According to ωB97M-V/SMD//B3LYP-D4 with 12 explicit outer waters, RuF(H2O)5²⁺ (aq) (doublet state, octahedral geometry) has an intrinsic atomic orbital charge summed over the explicit outer waters of 0.78 e.
According to ωB97M-V/SMD//B3LYP-D4 with 12 explicit outer waters, [SbCl6]- in aqueous media (singlet with an octahedral ligand arrangement) has an intrinsic atomic orbital charge summed over the explicit outer waters of -0.12 e.
According to ωB97M-V/SMD//B3LYP-D4 with 12 explicit outer waters, La(C5H7O2)(H2O)7²⁺ (aq) (tricapped trigonal prismatic, singlet, ligand bound by 2 carbonyl O; ligand, in any protonation state: acetylacetonate) has an intrinsic atomic orbital charge summed over the explicit outer waters of 0.27 e.
According to ωB97M-V/SMD//B3LYP-D4 with 12 explicit outer waters, the [IrCl6]²⁻ dianion in the aqueous phase (doublet state, octahedral geometry) has an intrinsic atomic orbital charge summed over the explicit outer waters of -0.36 e.
At the ωB97M-V/SMD//B3LYP-D4 with 12 explicit outer waters level, [ZnCl2(OH)(H2O)]- in aqueous media (tetrahedral configuration, multiplicity 1) shows an intrinsic atomic orbital charge summed over the explicit outer waters of -0.22 e.
At the ωB97M-V/SMD//B3LYP-D4 with 12 explicit outer waters level, Ru(HO2)(OH)(H2O)4²⁺ (aq) (octahedral, triplet, ligand bound by 1 O, protonated at O; ligand, in any protonation state: peroxide) shows an intrinsic atomic orbital charge summed over the explicit outer waters of 0.79 e.
According to ωB97M-V/SMD//B3LYP-D4 with 12 explicit outer waters, Ga(CHO2)(H2O)5²⁺ (aq) (octahedral, singlet, ligand bound by 1 carboxyl O; ligand, in any protonation state: formate) has an intrinsic atomic orbital charge summed over the explicit outer waters of 0.75 e.
According to ωB97M-V/SMD//B3LYP-D4 with 12 explicit outer waters, In(H2NSO3)(H2O)5²⁺ (aq) (octahedral, singlet, ligand bound by 1 amide N; ligand, in any protonation state: sulfamate) has an intrinsic atomic orbital charge summed over the explicit outer waters of 0.71 e.
At the ωB97M-V/SMD//B3LYP-D4 with 12 explicit outer waters level, the [RuF3(OH)2(H2O)]²⁻ dianion in the aqueous phase (doublet state, octahedral geometry) shows an intrinsic atomic orbital charge summed over the explicit outer waters of -0.55 e.
According to ωB97M-V/SMD//B3LYP-D4 with 12 explicit outer waters, Ni(C2H7NO)(H2O)4²⁺ (aq) (octahedral, triplet, ligand bound by 1 alcohol OH and 1 amine N, protonated at coordinated alcohol O; ligand, in any protonation state: ethanolamine) has an intrinsic atomic orbital charge summed over the explicit outer waters of 0.46 e.
At the ωB97M-V/SMD//B3LYP-D4 with 12 explicit outer waters level, [SiF3(OH)2]- in aqueous media (singlet trigonal-bipyramidal complex) shows an intrinsic atomic orbital charge summed over the explicit outer waters of -0.14 e.
According to ωB97M-V/SMD//B3LYP-D4 with 12 explicit outer waters, aqueous [Co(H2PO4)2(H2O)4] (octahedral, quartet, ligand bound by 2 phosphoryl O, protonated at phosphoryl O ×4; ligand, in any protonation state: phosphate) has an intrinsic atomic orbital charge summed over the explicit outer waters of 0.23 e.
According to ωB97M-V/SMD//B3LYP-D4 with 12 explicit outer waters, the [Cu(C2H3N)(H2O)3]⁺ cation in water (tetrahedral, singlet, ligand bound by 1 N; ligand, in any protonation state: acetonitrile) has an intrinsic atomic orbital charge summed over the explicit outer waters of 0.23 e.
According to ωB97M-V/SMD//B3LYP-D4 with 12 explicit outer waters, [Si(C6H4O2)(OH)3]- in aqueous media (trigonal bipyramidal, singlet, ligand bound by 2 phenolic O; ligand, in any protonation state: catecholate) has an intrinsic atomic orbital charge summed over the explicit outer waters of -0.29 e.
According to ωB97M-V/SMD//B3LYP-D4 with 12 explicit outer waters, aqueous [VF5(H2O)]²⁻ (octahedral, triplet) has an intrinsic atomic orbital charge summed over the explicit outer waters of -0.42 e.
At the ωB97M-V/SMD//B3LYP-D4 with 12 explicit outer waters level, [Cu(H2P2O7)(H2O)5] in aqueous solution (octahedral, doublet, ligand bound by 1 phosphoryl O, protonated at phosphoryl O ×2; ligand, in any protonation state: pyrophosphate) shows an intrinsic atomic orbital charge summed over the explicit outer waters of 0.35 e.
At the ωB97M-V/SMD//B3LYP-D4 with 12 explicit outer waters level, [Zn(SO4)(OH)(H2O)4]- in aqueous media (octahedral, singlet, ligand bound by 1 sulfuryl O; ligand, in any protonation state: sulfate) shows an intrinsic atomic orbital charge summed over the explicit outer waters of -0.28 e.
At the ωB97M-V/SMD//B3LYP-D4 with 12 explicit outer waters level, [MoF(OH)3(H2O)2]- in aqueous media (octahedral coordination, spin quartet) shows an intrinsic atomic orbital charge summed over the explicit outer waters of -0.39 e.
According to ωB97M-V/SMD//B3LYP-D4 with 12 explicit outer waters, [Ti(C2H3O3)(OH)3(H2O)] in aqueous solution (octahedral, singlet, ligand bound by 1 alcohol OH and 1 carboxyl O, protonated at coordinated alcohol O; ligand, in any protonation state: glycolate) has an intrinsic atomic orbital charge summed over the explicit outer waters of 0.14 e.
At the ωB97M-V/SMD//B3LYP-D4 with 12 explicit outer waters level, Ce(NH3)(OH)(H2O)6²⁺ (aq) (square antiprismatic, doublet) shows an intrinsic atomic orbital charge summed over the explicit outer waters of 0.28 e.
At the ωB97M-V/SMD//B3LYP-D4 with 12 explicit outer waters level, [ZrF3(OH)2(H2O)]- in aqueous media (singlet with an octahedral ligand arrangement) shows an intrinsic atomic orbital charge summed over the explicit outer waters of -0.14 e.
At the ωB97M-V/SMD//B3LYP-D4 with 12 explicit outer waters level, aqueous [Al(HO2)(H2O)5]²⁺ (octahedral, singlet, ligand bound by 1 O, protonated at O; ligand, in any protonation state: peroxide) shows an intrinsic atomic orbital charge summed over the explicit outer waters of 0.73 e.
At the ωB97M-V/SMD//B3LYP-D4 with 12 explicit outer waters level, the [Al(SO4)(H2O)5]⁺ cation in water (octahedral, singlet, ligand bound by 1 sulfuryl O; ligand, in any protonation state: sulfate) shows an intrinsic atomic orbital charge summed over the explicit outer waters of 0.61 e.
At the ωB97M-V/SMD//B3LYP-D4 with 12 explicit outer waters level, [SnCl3(OH)(H2O)2] in aqueous solution (singlet with an octahedral ligand arrangement) shows an intrinsic atomic orbital charge summed over the explicit outer waters of 0.28 e.
At the ωB97M-V/SMD//B3LYP-D4 with 12 explicit outer waters level, aqueous [Fe(NCS)(H2O)5]²⁺ (octahedral, sextet, ligand bound by 1 N; ligand, in any protonation state: thiocyanate) shows an intrinsic atomic orbital charge summed over the explicit outer waters of 0.76 e.
At the ωB97M-V/SMD//B3LYP-D4 with 12 explicit outer waters level, aqueous [Ti(H3SiO4)(OH)(H2O)4]²⁺ (octahedral, singlet, ligand bound by 1 O, protonated at O ×3; ligand, in any protonation state: silicate) shows an intrinsic atomic orbital charge summed over the explicit outer waters of 0.86 e.
According to ωB97M-V/SMD//B3LYP-D4 with 12 explicit outer waters, [FeF6]3- in aqueous media (octahedral sextet, five unpaired electrons) has an intrinsic atomic orbital charge summed over the explicit outer waters of -0.69 e.
According to ωB97M-V/SMD//B3LYP-D4 with 12 explicit outer waters, Ga(C2H3O3)(H2O)4²⁺ (aq) (octahedral, singlet, ligand bound by 1 alcohol OH and 1 carboxyl O, protonated at coordinated alcohol O; ligand, in any protonation state: glycolate) has an intrinsic atomic orbital charge summed over the explicit outer waters of 0.78 e.
At the ωB97M-V/SMD//B3LYP-D4 with 12 explicit outer waters level, aqueous [Al(C6H5O)(H2O)5]²⁺ (octahedral, singlet, ligand bound by 1 phenolic O; ligand, in any protonation state: phenolate) shows an intrinsic atomic orbital charge summed over the explicit outer waters of 0.67 e.
At the ωB97M-V/SMD//B3LYP-D4 with 12 explicit outer waters level, Ti(SO4)(H2O)5²⁺ (aq) (pentagonal bipyramidal, singlet, ligand bound by 2 sulfuryl O; ligand, in any protonation state: sulfate) (remark: a species may have a lower form) shows an intrinsic atomic orbital charge summed over the explicit outer waters of 0.87 e.
At the ωB97M-V/SMD//B3LYP-D4 with 12 explicit outer waters level, the [BiCl5(H2O)]²⁻ dianion in the aqueous phase (singlet with an octahedral ligand arrangement) (remark: a species may have a lower form) shows an intrinsic atomic orbital charge summed over the explicit outer waters of -0.33 e.
At the ωB97M-V/SMD//B3LYP-D4 with 12 explicit outer waters level, the [Ru(C5H7O2)(OH)(H2O)3]⁺ cation in water (octahedral, doublet, ligand bound by 2 carbonyl O; ligand, in any protonation state: acetylacetonate) shows an intrinsic atomic orbital charge summed over the explicit outer waters of 0.23 e.